First-principles data

formula & symmetry & theory & result \\
\hline
Gd$_{3}$YC$_{2}$Te$_{2}$ & P3m1, #156 & r²SCAN & sizes of spin moments (with spin-orbit coupling, Gd) 6.95 μB; net spin moment (with spin-orbit coupling) 6.99 μB per formula unit \\
KNaAmNbO5 & P4/nmm & r²SCAN & sizes of spin moments (with spin-orbit coupling, Am) 5.36 μB \\
MnCoIr$_{2}$ & I$\bar{4}$m2, #119 & r²SCAN & sizes of spin moments (with spin-orbit coupling, Mn) 3.43 μB; sizes of spin moments (with spin-orbit coupling, Co) 1.67 μB \\
Y$_{3}$FeAl$_{3}$Sn$_{2}$ & P$\bar{6}$2m, #189 & r²SCAN & sizes of spin moments (with spin-orbit coupling, Fe) 2.14 μB \\